Within DFT (PBEsol), the (010) surface plane of LiNaTe (space group Pnma) (9.1 Å film) is found to have a surface energy γ of 0.43 J/m2. Within DFT-LDA, the (100) surface plane of ordered CdS0.4Se0.6 (space group C2) (4.7 Å film) (remark: doubtful: it includes the strain energy of another functional's geometry) is found to have a surface energy γ of 0.64 J/m2.